Simulation summary

gas-phase dissociative ionization e⁻ + Ta(O)H(OiPr)2 → Ta(O)H(OiPr)⁺ + OiPr + 2 e⁻ by ωB97M-V//ωB97X-D3(BJ) (remark: not checked against measurements) → thermodynamic threshold (T = 0 K) 12.76 eV
amorphous HfO2 with 6.7 OH per nm², reaction Hf(NMe2)4 → HfC8H24N4(H)* (in which the surface's O-H bond parts, with what it took from the surface in brackets; Hf(NMe2)4 = tetrakis(dimethylamido)hafnium) at a full inhibitor layer of ethanol (bound by EtOH + OH* → C2H5O* + H2O; 5.9 per nm²), 1.19 nm² cell by ωB97M-V//r²SCAN+rVV10 (remark: not checked against measurements; one patch of a glass that a learned potential made) → TS energy relative to separated reactants 1.37 eV, energy barrier with respect to the adsorbed state 2.34 eV, ETS(inhibited) − ETS(uninhibited), each at its best site 4.01 eV
YAG (Y3Al5O12) in Ia-3d, interstitial B by r²SCAN with HSE06 band edges (remark: a lower state may be missing; an unsure finite-size correction; the host's gap may be too narrow) → (+3/+1) charge transition level above the VBM 4.51 eV, (+3/+1) charge transition level below the CBM 1.75 eV
ordered Ge₀.₂₅Si₀.₇₅ in P4̄m2, H dopant on a Ge site, an ordered alloy by DD-RSH-CAM (remark: may be too deep; this method missed its lab check) → acceptor ionization energy (0/-1) 0.56 eV, (0/-1) charge transition level below the CBM 0.33 eV
NH₂/NH-terminated β-Si₃N₄(0001) (6.0 NH₂ nm⁻², 6.0 NH nm⁻²), reaction N-Hf(C5H5)(NMe2)2* + NH3 + NH3 → N-Hf(C5H5)(NH2)(NMe2)* + HNMe2 + NH3 (co-reactant's ligand exchange; following N-H* + HfCp(NMe2)3 → N-Hf(C5H5)(NMe2)2* + HNMe2; the grafted Hf is bonded to one NH of the surface), 1.50 nm² cell by transition-state theory on rev-vdW-DF2//r²SCAN+rVV10 (remark: r2SCAN+rVV10 missed its lab check on barriers) → log10[k(100 °C)/s⁻¹], starting from the adsorbed state 0.1, log10[k(200 °C)/s⁻¹], starting from the adsorbed state 2.3, log10[k(300 °C)/s⁻¹], starting from the adsorbed state 3.7, log10[k(400 °C)/s⁻¹], starting from the adsorbed state 4.6
clean (0001) surface of ruthenium, reaction Ru(tmm)(CO)3 → C7H5O3Ru* + H* (by C-H scission; Ru(tmm)(CO)3 = tricarbonyl(trimethylenemethane)ruthenium) at a full inhibitor layer of hexanethiol (bound by HexSH → C6H13S* + ½ H2; 5.7 per nm²), 1.57 nm² cell by rev-vdW-DF2//r²SCAN+rVV10 (remark: not checked against measurements; from a constrained structure, not a true saddle; the inhibitors move aside, over an unknown barrier) → TS energy relative to separated reactants 3.97 eV, energy barrier with respect to the adsorbed state 4.22 eV, ETS(inhibited) − ETS(uninhibited), each at its best site 7.00 eV
the gas-phase reaction HF + Si(OH)(OSiH3)3 → H2O + SiF(OSiH3)3, second reactant: a molecular model of a lone silanol; surface modeled: silica by ωB97X-D3(BJ) → reaction entropy ΔSr (298 K, 1 bar) -8.9 J/(mol K), change in zero-point energy on reaction 2.5 kJ mol⁻¹
Ca/Zr co-substituted wurtzite GaN with cation-site fractions of 25% Ca and 25% Zr, stress-free, one quasi-random Ga24Ca12Zr12N48 cell, uniform polarization reversal through the layered hexagonal structure by r²SCAN+rVV10 → average relative displacement of anions and cations on polarization reversal 1.051 Å, effective charge per anion over the polarisation reversal path -3.11 e